Within PBEsol, Si substituting for Ga (site 1 of 2) in MnRu4FeGa2 [P4/mmm] (1 in 8) is found to have a substitutional energy of -1.08 eV.
Cs substituting for Ba (12-fold site) in Ba3SrNb2O9 [P-3m1] (1 in 9) was studied in r²SCAN, where its substitutional energy equals 5.12 eV.
Within MS1, the Lu_Th defect in Ca1 La2 N4 Th1 [#139] (1 out of 4) (remark: doubtful: it includes the strain energy of another functional's geometry) is found to have a substitutional energy of 1.39 eV.
Within r²SCAN, the Bi_Sn defect in C2 Nb4 P1 Sn1 [#187] (1 out of 4) is found to have a substitutional energy of 0.84 eV.
Within MACE-MPA-0 (machine-learned potential), P substituting for S (site 1 of 6) in TaW2S6 [Cm] (1 in 30) (remark: doubtful: it includes the strain energy of another functional's geometry) is found to have a substitutional energy of 1.25 eV.
Within PBEsol, the Cs_Ba defect in Ba1 Ca1 Li2 P2 [#164] (1 out of 4) is found to have a substitutional energy of 2.44 eV.
Within LDA, the Al_Cd defect (site 2 of 3) in Cd3 Se5 Te1 Zn3 [#8] (1 out of 9) (remark: doubtful: it includes the strain energy of another functional's geometry) is found to have a substitutional energy of 0.36 eV.
The Nb_Si defect in zinc orthosilicate-II (1 out of 4) was studied in r²SCAN+rVV10 (remark: doubtful: a missing or small moment may come from starting with too little spin, or none), where its substitutional energy equals 2.68 eV.